compound & space group & functional & result \\
\hline
Nb12IrIn3 & Pmmm & DFT-r2SCAN & 5p orbital population per In atom (occupied states) 2.3; mean energy of the filled indium 5p states measured from the Fermi level -2.67 eV \\
Hf-Zr-Ti-Ir compound HfZrTiIr & Imm2 & DFT-r2SCAN & 5d orbital population per Ir atom (occupied states) 7.9; mean energy of the filled iridium 5d states measured from the Fermi level -3.40 eV \\